DFT results

Crystal  Space group  System  Method  Remark  Result
Mo(110)-(2×1) with 0.5 ML of O in threefold hollow sites  -  surface Mo atom (bonded to 2 O and 10 Mo, and to C of the adsorbate; 1.1 Å below the adsorbate-free surface's top heavy atom) beside reacted AlMe2(OiPr) (split into C4H10AlO (on Mo and O) and CH3 (on Mo)), coverage 0.89 per nm²  r2SCAN+rVV10  other products may be lower  minimum Mo–O bond length 2.06 angstrom; longest Mo-O bond distance 2.08 angstrom; smallest bonded Mo–Mo distance 2.61 angstrom; maximum Mo–Mo bond length 3.17 angstrom; Mo(surface)-C(adsorbate) bond distance 2.46 angstrom
monoclinic (P21/c) Hf0.5Zr0.5O2 with Sr on 3.12% of the cation sites and compensating vacancies on 1.56% of the O sites  -  clamped to the polar phase's (001) plane at +1% biaxial strain, in its own lowest orientation, one quasi-random Zr16Hf15SrO63 cell  PBEsol  not checked against measurements  mean strain-clamped static permittivity, electronic plus ionic 20.3; out-of-plane static dielectric constant (constant strain, long axis parallel to the film normal, twofold axis perpendicular to it) 16.9; mean high-frequency relative permittivity 5.10; smallest principal component of the clamped static dielectric tensor 16.6; intermediate principal component of the static permittivity tensor (clamped) 22.0; highest principal component of the static clamped-strain permittivity 22.3
MoSi<sub>2</sub>  I4/mmm, No. 139  Ru in solid solution, rich limits set by the pure elements or spontaneous vacancies, ignoring other compounds  PBEsol on r2SCAN geometries  the same calculation in r2SCAN missed its lab check; may not be converged with the cell's size; this route is in doubt  activation energy for Mo-vacancy-mediated diffusion at equilibrium under Mo-rich conditions, referenced to the most stable site 9.85 eV; Si-rich equilibrium activation enthalpy of diffusion via V_Mo, with its most stable site as the zero of energy 8.04 eV
bare Co(0001) surface  -  ordered monolayer of the carboxylic acid C9H18O2 (R-COOH → RCOO* + ½ H2, R = octyl), 5.44 molecules per nm², 2 per cell  r2SCAN+rVV10 on rev-vdW-DF2 geometries  not checked against measurements  energy of reaction per attached molecule starting from the unfunctionalised substrate and the gas (negative if downhill) -1.69 eV; work function of the bare surface 5.13 eV
Ge(110):Cl  -  neutral C atom on Ge's site, 1.36 nm² cell  ωB97M-V//r2SCAN+rVV10  r2SCAN+rVV10 missed its lab check; includes the strain of a crowded layer  surface segregation energy from the 6th atomic layer, negative if favorable -0.71 eV; ΔE<sub>seg</sub>(L6→L2), negative for favourable segregation -0.76 eV; E<sub>seg</sub> (layer 6 → layer 3), negative if favorable -0.24 eV; layer-6-to-layer-4 segregation energy, negative values favour segregation -0.10 eV
HfB2  P6/mmm  Ru on B's site  r2SCAN  not checked against measurements; may not be converged with the cell's size  defect formation energy of dissolved Ru, chemical potentials fixed by bulk Ru and bulk B 6.09 eV
initially bare anatase TiO2(101), after replacing 7.8 O per nm² by S  -  1.16 nm² cell  rev-vdW-DF2//r2SCAN+rVV10  -  vacuum-level shift ΔE<sub>vac</sub> from the unmodified surface, with the slab-interior potential as reference 0.71 eV
glassy InGaZnO<sub>4</sub>  -  O atom (bonded to 2 In, 1 Ga and 1 Zn; to 1 In, 1 Ga and 1 Zn without the defect; 3.51 Å from the defect) at an O vacancy (charge +2; the missing O was bonded to 1 In, 1 Ga and 2 Zn; nearest metals Zn at 1.9 Å, Ga at 2.1 Å, Zn at 2.5 Å, In at 3.0 Å and Ga at 3.1 Å)  HSE06 on r2SCAN geometries  such values missed their lab check; a learned potential made the glass; the sign means little, as η is near 1  nuclear quadrupole coupling constant C_Q of ¹⁷O -3.25 MHz
a-InGaZnO (In:Ga:Zn = 1:3:6)  -  O atom (neighbours Ga at 1.85 Å (which has 4 O), Ga at 1.85 Å (4 O), Zn at 2.02 Å (3 O); 3.46 Å from the defect) at an O vacancy (charge 0; the missing O was bonded to 1 Ga and 2 Zn; nearest metals Ga at 1.5 Å, Zn at 1.6 Å, Zn at 2.6 Å, Ga at 2.9 Å and Zn at 3.7 Å), 1 eV broadening, energy scale calibrated to ZnO's measured peak  r2SCAN with half a core hole  such values missed their lab check; a learned potential made the glass; includes a lasting rearrangement of the glass  rising-edge energy at 0.25 Mb in the O K-edge absorption spectrum 532.32 eV; center of gravity of the O K-edge absorption from 528 to 548 eV 539.21 eV; energy position of peak 1 of 3 in the O K-edge X-ray absorption near-edge structure 534.4 eV; O K-edge XAS peak position (peak 2 of 3) 538.1 eV; energy position of peak 3 of 3 in the O K-edge absorption spectrum 546.7 eV
ring-opening reaction of cyclo[CCHCHCCHCH]* to adsorbed CHCHCCHCHC over W(110)  -  -  rev-vdW-DF2  this method missed its lab check  E<sub>TS</sub> − E<sub>IS</sub>, with the adsorbed reactant as initial state 0.71 eV
a-InGaZnO (In:Ga:Zn = 2:2:1)  -  In atom (with a share of the trapped electrons; neighbours O at 2.15, 2.15, 2.28, 2.40 and 2.59 Å; nearest metal In at 2.90 Å; 2.73 Å from the defect) at interstitial H (charge -1; as a hydroxyl; nearest metals In at 2.6 Å, In at 2.6 Å, In at 2.7 Å, Ga at 2.8 Å and In at 2.8 Å)  r2SCAN ΔSCF  not checked against measurements; a learned potential made the glass; it may ionize in a larger cell; metals trap two of the electrons, and in HSE06 such forms are almost never as stable as charge +1; without the cell's charged background, about 0.2 eV higher per unit of positive charge  In 3d core-level binding energy shift relative to the In average in the defect-free film -0.88 eV
gaseous Ni(acac)2  -  name: bis(acetylacetonato)nickel  r2SCAN-D4//ωB97X-D3(BJ)  not checked against measurements; a ground state's spin is unsure  first vertical ionization energy 7.04 eV; adiabatic ionization energy (AIE) 7.21 eV
HF-adsorbed β-Ga<sub>2</sub>O<sub>3</sub>(010) (rearranged, initially clean, 15.3 molecules/nm²)  -  1.37 nm² cell  r2SCAN+rVV10  a rebuilt layer, which a real surface needn't reach  vacuum-level shift ΔE<sub>vac</sub> from the unmodified surface, with the slab-interior potential as reference -0.42 eV
HfZrO4  Pc  W on Hf's site next to a vacancy of Hf, polar orthorhombic phase, Hf and Zr in alternate (001) planes, charge -2, atom: O with 1 W at 1.77 Å and 1 Zr at 2.29 Å, 1.8 Å from the defect  HSE06 ΔSCF on r2SCAN geometries  such values missed their lab check  O 1s core-level shift relative to the same site in the perfect crystal 0.78 eV; O 1s core-level shift with respect to the site-averaged pristine bulk value 0.54 eV
Ni  Fm-3m, No. 225  in shear on (110) along [1-10], other stresses relaxed  r2SCAN  not checked against measurements  γ<sub>eng</sub> at τ<sub>peak</sub> 19 %
α-quartz SiO2(0001) with 9.7 geminal silanols per nm², after adsorbing 2.8 HCl per nm²  -  removal of one surface atom as H2O(g), 1.44 nm² cell  rev-vdW-DF2//r2SCAN+rVV10  not checked against measurements; an upper bound  energy cost of removal at the easiest site found, with any ligands abstracted from the surface 0.87 eV